DFT results

We ran r2SCAN on an O atom (bonded to 1 In and 3 Zn; 3.36 Å from the defect) at an O vacancy (charge 0; the missing O was bonded to 1 Ga and 3 Zn; nearest metals Ga at 1.6 Å, Zn at 1.8 Å, Zn at 1.8 Å, Zn at 3.1 Å and Ga at 3.4 Å) in a-InGaZnO4 (cooling rate 3 K/ps) (remark: not checked against measurements; a learned potential made the glass; with the core hole its sign may differ) and found that its initial-state O 1s binding-energy shift (relative to its element's mean in the defect-free film) is 0.05 eV and its initial-state O 1s binding-energy shift (relative to the same atom without the defect) is -0.28 eV.